Computed values

Formula & Space group & Case & Method & Remark & Result \\
\hline
hydroxylated α-Al2O3(0001), with 15.3 bridging OH per nm² & - & band of the bend of OH bonded to two Al (the 4th highest in wavenumber of 5 such; one mode per cell) at the reacting site after the step O-H* + MoCl5 → O-MoCl4* + HCl, 1.4 nm² cell & rev-vdW-DF2 & such values missed their lab check in r2SCAN+rVV10; the product may have lower forms & harmonic wavenumber 822 cm-1 \\
M-phase (P21/c) Hf0.5Zr0.5O2 (-111) film with 6 layers of metal ions and vacuum on both sides & - & Hf and Zr in alternate planes, bare, doped with 1 Ge for Hf per 44 Å² cell, dopants in the second cation layer & PBEsol on r2SCAN+rVV10 geometries & not checked against measurements & solution energy (taking up rutile GeO2 and giving off monoclinic HfO2) 0.994 eV per Ge; change on doping in the vacuum-level step (face near the dopants minus far face) -0.08 eV \\
gas-phase protolysis Rh(C2H4)2(acac) + HCl → Rh(C2H4)2Cl + Hacac & - & Hacac: acetylacetone (enol), acac: acetylacetonate & ωB97M-V//ωB97X-D3(BJ) & this method missed its lab check on transition metals' reaction enthalpies & reaction enthalpy at 298 K 57.6 kJ/mol; Gibbs energy of reaction at 100 °C and 1 bar 36.3 kJ/mol; Gibbs energy of reaction at 200 °C and 1 bar 30.5 kJ/mol; Gibbs energy of reaction at 300 °C and 1 bar 24.8 kJ/mol; Gibbs energy of reaction at 400 °C and 1 bar 19.2 kJ/mol \\
bare Mo(110) & - & tricarbonyl(cycloheptatriene)molybdenum adsorbed on a full inhibitor layer of bis(dimethylamino)dimethylsilane (bound by SiMe2(NMe2)2 → SiC6H17N2* + ½ H2; 2.0 per nm²), 1.54 nm² cell, gas at 10 Pa & transition-state theory on optB88-vdW//r2SCAN+rVV10 & not checked against measurements; it binds more strongly between the inhibitors; with estimated vibrations & log10 of the equilibrium fractional coverage by the intact molecule, ignoring reactions (250 °C) -6.8 \\
pristine Al(100) & - & recoil ejection of Al from the surface, kick 25° from the outward normal at a random open azimuth to the Al atom, which has 8 Al-Al bonds to the surface and is outermost, 1.27 nm² cell at 0 K, one trajectory after a recoil of 5.666 eV & r2SCAN molecular dynamics & - & magnetic moment within the Al's atomic spheres (at 9.88 fs) 0.00 μB; magnetic moment within the Al's atomic spheres (at 18.82 fs) 0.00 μB; magnetic moment within the Al's atomic spheres (at 28.19 fs) 0.00 μB; magnetic moment within the Al's atomic spheres (at 38.02 fs) 0.00 μB; magnetic moment within the Al's atomic spheres (at 50.18 fs) 0.00 μB; magnetic moment within the Al's atomic spheres (at 61.33 fs) 0.00 μB \\
Ga in place of one Pt atom 2.3 Å below the Pt(111) surface & - & - & BEEF-vdW on rescaled rev-vdW-DF2 geometries & the same calculation in rev-vdW-DF2 missed its lab check on pure metals & substitution energy (Ga taken from gaseous GaH3 minus 3/2 H2, Pt returned to solid Pt) -3.15 eV; segregation energy (from the like site 4.6 Å deep, negative if this site is favored) -0.10 eV \\
glassy In2O3 & - & In atom (bonded to 6 O at 2.10 to 2.28 Å), defect-free, quenched sample 3 & LAK on r2SCAN geometries & such values missed their lab check, which had only other elements; a learned potential made the glass & quadrupole coupling C_Q of ¹¹⁵In -137 MHz \\
CCHCCHC on O-precovered Ru(0001) (9.8 O/nm²) & - & 1.02 nm² cell & optB88-vdW//rev-vdW-DF2 & the same calculation in rev-vdW-DF2 missed its lab check on clean surfaces; the layer rearranges into a higher form than its reference, and a lower one may exist & formation energy (against CH4(g) and H2(g)) 7.19 eV; change in adsorption energy from the clean surface (positive if weaker) 1.99 eV \\
a-In–Ga–Zn–O with cation ratio In:Ga:Zn = 1:3:6 & - & O atom (neighbours Zn at 1.90 Å (which has 4 O), Zn at 1.97 Å (4 O), Zn at 2.00 Å (4 O), Zn at 2.09 Å (5 O); 3.06 Å from the defect) at an O vacancy holding one H (charge -1; as H on metal; the missing O was bonded to 2 Ga and 2 Zn; nearest metals Ga at 1.3 Å, Zn at 1.8 Å, Zn at 2.0 Å, Zn at 3.1 Å and Ga at 3.6 Å) & DFT-r2SCAN & not checked against measurements; a learned potential made the glass; metals trap two of the electrons, and in HSE06 such forms are almost never as stable as charge +1; includes a lasting rearrangement of the glass; without the cell's charged background, about 0.2 eV higher per unit of positive charge; with the core hole its sign may differ & initial-state O 1s binding-energy shift (relative to its element's mean in the defect-free film) -0.06 eV; initial-state O 1s binding-energy shift (relative to the same atom without the defect) 0.80 eV \\
SiHMe3 adsorbed on fluorinated β-Ga2O3(010), with 2.9 terminal F and 8.7 bridging F per nm² & - & coverage 0.73 per nm², reacted: split into SiC3H9 (on F) and H (on Ga), 1 Si-H bond opened & HSE06-D3//r2SCAN+rVV10 & not checked against measurements; the surface is metastable, as it has a lower form; other products may be lower & reactive adsorption energy from the gas (negative if exothermic) -1.93 eV \\
SiO2/Si0.75Ge0.25(110) stack with the Si0.75Ge0.25 coherently strained to silicon & - & Si atom (bonded to 3 Si at 2.37 to 2.40 Å and 1 Ge at 2.39 Å; 2.5 Å into the Si0.75Ge0.25 from the interface) in a stack & PBEsol ΔSCF on HSE06 geometries & atoms' shifts narrowly missed their lab check; one small model of the interface; the frozen core made Si's shifts 12% too large in test molecules & core-level Si 2p binding-energy shift (relative to the mean line inside the Si0.75Ge0.25) 0.11 eV; initial-state part of the Si 2p shift (relative to the mean line inside the Si0.75Ge0.25) 0.09 eV; final-state (screening) part of the Si 2p shift (relative to the mean line inside the Si0.75Ge0.25) 0.02 eV \\
substitutional Pt at a site 4.3 Å below the Rh(111) surface & - & - & RPBE on rescaled rev-vdW-DF2 geometries & the same calculation in rev-vdW-DF2 missed its lab check on pure metals & substitution energy (Pt taken from solid Pt, Rh returned to solid Rh) -0.07 eV \\
the gas-phase reaction WH6 + H2O → WH5(OH) + H2 & - & - & PBE0-D3(BJ) & not checked against measurements & reaction enthalpy at 298 K -137.9 kJ/mol; reaction entropy at 298 K and 1 bar -21 J/(mol K) \\
a-In–Ga–Zn–O with cation ratio In:Ga:Zn = 2:1:2 & - & O atom (bonded to 2 In and 2 Zn at 1.93 to 2.22 Å), defect-free, quenched sample 3 & HSE06 on r2SCAN geometries & such values missed their lab check; a learned potential made the glass & quadrupole coupling C_Q of ¹⁷O -1.51 MHz \\
gaseous C2F3 & - & name: trifluorovinyl radical & binary-encounter-Bethe (BEB) theory on Hartree-Fock orbitals with an ωB97M-V threshold & not checked against measurements & electron energy at the peak of the ionization cross section 114 eV \\
zincblende GaAs & F-43m, cubic & interstitial copper, charge +1, no free-carrier scattering & HSE06 (partly with r2SCAN force constants) + T-matrix and Boltzmann transport & the same calculation in r2SCAN missed its lab check on dopants that give free carriers; the defect's scattering is probably a little low; rough, as it relaxed to another structure than r2SCAN's; that move may be an artifact of one k-point & lattice thermal conductivity at 300 K (1e17 defects/cm³) 46.0 W/(m K); lattice thermal conductivity at 300 K (1e18 defects/cm³) 44.7 W/(m K); lattice thermal conductivity at 300 K (1e19 defects/cm³) 38.4 W/(m K); lattice thermal conductivity at 300 K (1e20 defects/cm³) 23.5 W/(m K); lattice thermal conductivity at 300 K (1e21 defects/cm³) 10.0 W/(m K) \\
reaction Mo((CH3)3CN)(N(CH3)2)2* → Mo((CH3)3CN)(N(CH3)2)* + N(CH3)2* on Si-terminated tetragonal MoSi2(112) & - & - & harmonic transition-state theory on r2SCAN+rVV10//rev-vdW-DF2 & the same calculation in rev-vdW-DF2 missed its lab check on barriers; the barrier may be too low, as DFT didn't follow the whole path & log10 of the forward rate constant in s⁻¹ (200 °C) 10.6; log10 of the forward rate constant in s⁻¹ (300 °C) 11.1; log10 of the forward rate constant in s⁻¹ (400 °C) 11.5; log10 of the backward rate constant in s⁻¹ (300 °C, per site at unit coverages) 2.5 \\
WC & P-6m2, hexagonal & interstitial magnesium & DFT-r2SCAN & not checked against measurements & solution energy (against bulk Mg) 8.83 eV \\
glassy InGaZnO4 & - & O atom (bonded to 2 In, 1 Ga and 1 Zn; 3.96 Å from the defect) at interstitial H (charge -1; as H on metal; nearest metals In at 1.9 Å, In at 1.9 Å, Ga at 2.8 Å, Ga at 2.8 Å and Zn at 3.2 Å) & DFT-r2SCAN & such values missed their lab check; a learned potential made the glass; usually not the lowest form at this charge; includes a lasting rearrangement of the glass & quadrupole coupling C_Q of ¹⁷O -3.44 MHz; field-gradient asymmetry η 0.11 \\
amorphous InGa3Zn2O8 capped with amorphous Al2O3 & - & Ga atom (bonded to 4 O at 1.86 to 1.93 Å; 2.0 Å from the defect's centre; 0.9 Å into the amorphous Al2O3 from the interface) at an O vacancy with added 2 H (charge +2; 0.9 Å into the amorphous InGa3Zn2O8 from the interface) in a stack & DFT-HSE06 & one small model of the interface; includes a wider rearrangement of the stack & intrinsic-atomic-orbital (IAO) charge of Ga (ground state) 1.15 e \\
an isolated pair of neutral Ti and Pt atoms & - & lowest electronic state found, classical scattering by the repulsive part of the potential, by centre-of-mass energy & scalar-relativistic MP2 & not checked against measurements; far from CCSD(T), as second order isn't enough & momentum-transfer cross section (at 100 eV) 4.06 Å²; momentum-transfer cross section (at 300 eV) 2.68 Å²; momentum-transfer cross section (at 1000 eV) 1.54 Å²; momentum-transfer cross section (at 3000 eV) 0.833 Å² \\
wurtzite GaN & - & interstitial fluorine neighboring an oxygen-for-nitrogen substitution, charge +1, spin 1/2, about C1 symmetry, nucleus: N with 4 Ga at 1.93 to 1.96 Å, 2.77 Å from the atom with the most spin & PBEsol on HSE06 geometries & this charge is never the stable one & isotropic ¹⁴N hyperfine coupling a 11.1 MHz; axial ¹⁴N hyperfine coupling b (A∥ = a + 2b) 4.84 MHz; quadrupole coupling eQVzz/h of ¹⁴N 0.17 MHz; net spin on the atom (in its Voronoi cell) 0.093 electrons \\
zinc blende Al0.75Sc0.25N doped with 16.7% In on the cation sites & - & stress-free, one quasi-random Al28Sc12In8N48 cell & DFT (LDA) & not checked against measurements & lattice constant a 4.552 Å \\
hydrogen-covered silicon (001)-2×1 surface with its in-plane lattice parameter changed by +1.5% & - & reaction Si3H8(g) + H* → SiH3* + Si2H6(g) (exchange with a surface group; the molecule's Si atom gives one of its own H atoms to the leaving group, and takes the surface's) at a surface Si atom, 2.44 nm² cell & rev-vdW-DF2//r2SCAN+rVV10 & not checked against measurements; the saddle covers only part of the step & activation barrier (from the adsorbed state) 1.80 eV; transition-state energy (relative to the separated reactants) 1.34 eV; reverse barrier (from the adsorbed products) 1.85 eV; overall barrier (largest rise from any state to a later one, desorption included) 1.80 eV \\